Simulation summary

crystal; space group; case; functional; remark; result; lab value
ordered Sc0.25Al0.75N; Pm-3m, cubic; neutral aluminum-on-scandium antisite, 32-atom host supercell, chemical potentials taken from the elemental phases; SCAN; doubtful: it includes the strain energy of another functional's geometry; formation energy 0.00 eV; -
GeSb2Se2Te2; R3m, rhombohedral; 2D slab, layer count 1; HSE; doubtful; ionization potential 4.60 eV; -
ordered Hf0.5Zr0.5STe; Pm, monoclinic; 2D slab, 2 layers thick; PBE+D3(BJ); -; "mean distance to the nearest neighbour 2.650 Å; height between the outermost atoms 9.505 Å; mean spacing of the layers 6.250 Å"; -
Fe2PdNiSb12; P-1, triclinic; neutral nickel-on-iron antisite (site 1 of 2), 32 atoms per supercell; GGA-PBE; -; "net spin moment of the cell 0.074 μB; largest spin moment on one atom 0.026 μB"; -
demicheleite-(Cl) (bismuth thiochloride); -; neutral chlorine-on-sulfur antisite, 24 atoms per supercell; r2SCAN+D3(BJ); -; "mean outward shift of the defect site's first shell of neighbours 0.166 Å; largest shift of a host atom 0.382 Å"; -
ordered MoS0.5Se1.5; P2_1/m, monoclinic; 2D slab, 2 layers thick; PBE+D3(BJ); doubtful; mean electron effective mass 1.02 electron masses; -
LiScTe2; R3m, rhombohedral; -; GGA-PBEsol; -; formation energy -0.89 eV per atom; -
hexagonal WSi2; P6422; (0001) surface, 6.6 Å film; GGA-PBE; -; surface energy 1.99 J/m²; -
wurtzite GaP; P63mc; (10-10) surface, 16.6 Å film; HSE06@PBE; -; ionization potential 5.61 eV; GaP (F-43m): ionisation energy = 5.83 eV (photothreshold)
SrPtGe3; I4mm; -; GGA-PBE; -; density of states within about 0.4 eV of the Fermi level 0.321 states/eV per atom; -
ordered Sn0.2Ge0.8; C2/m, monoclinic; (100) surface plane, d_slab = 12.1 Å, hydrogen termination; GGA-PBE; -; electron affinity 4.08 eV; -
TiAl2; I41/amd; -; revPBE; -; density of states within about 0.4 eV of the Fermi level 0.435 states/eV per atom; -